Mg3RhCu2 [P-3m1, trigonal], neutral magnesium-on-copper antisite (MgCu), 36-atom simulation cell by r²SCAN -> average nearest-neighbor outward relaxation at the defect site 0.041 angstrom, maximum change in position of a host atom 0.167 angstrom
NiCu3(1 0 0) surface [I4/mmm, tetragonal], d_slab = 3.6 Å by WC -> DOS within ~0.2 eV of EF 0.764 states/eV per atom
Ca2RhNiGe2 [P-4m2, tetragonal], neutral missing calcium atom (VCa), pure-element reservoirs, 24-atom supercell by MACE-MPA-0 (machine-learned potential) -> ΔEf 2.11 eV
TaO [Pm-3m] by HSE -> DOS within ~0.2 eV of EF 0.203 states/eV per atom